First-principles data

TiMoN2 (space group No. 156), phosphorus at the nitrogen position (site 4 of 4), 25% P-doped by DFT-PBE → lattice constant a 2.956 Å, length of lattice vector c 11.66 Å, mean distance between the dopant and its 6 nearest neighbours 2.460 Å, atomic volume change ΔΩ/Ω_0 10.84 %
CdZnS2 (space group P3m1), (11-20) surface, 3.9 Å film by DFT-PBEsol → IP 6.26 eV
D019 NbCo3 by DFT (LDA) → electronic density of states near the Fermi level (within about 0.2 eV) 1.037 states/eV per atom
WMo2CrN4 (space group No. 164) by PET-OMat-S (machine-learned potential) → lowest optical phonon frequency at Γ (imaginary shown as negative) 97.07 cm⁻¹
MnAu2 (space group No. 139), (110) surface, slab thickness = 9.4 Å by DFT-PBEsol → γ_surf 1.23 J/m²
alpha-Si3N4 (space group P31c), S substituting for N (site 4 of 4), 1 in 16 by DFT-PBE → lattice constant a 7.891 Å, length of lattice vector c 5.704 Å, mean distance between the dopant and its 3 nearest neighbours 2.181 Å, atomic volume change ΔΩ/Ω_0 2.892 %
HfTi (space group No. 12) by DFT-PBEsol → ΔE_f 0.04 eV/atom
Ge4S2SeTe (space group No. 6), 2D sheet, N = 2 layers by DFT-PBE (remark: doubtful) → EA 3.62 eV
TiSiGe (space group No. 13), (001) surface, slab thickness = 9.0 Å by DFT (r2SCAN) → work function Φ 4.76 eV
Al2Se3 (space group Cc), (010) surface, 13.4 Å film by DFT (r2SCAN) → γ_surf 0.47 J/m²
ThAl2Pt (space group Cmcm) by DFT-PBEsol → mean atomic volume 19.8 Å3/atom
K2NaAlF6 (space group No. 225) by HSE06@PBE → calculated largest spacing between adjacent energy levels near the Fermi level 9.514 eV, calculated E_LUMO − E_HOMO 9.514 eV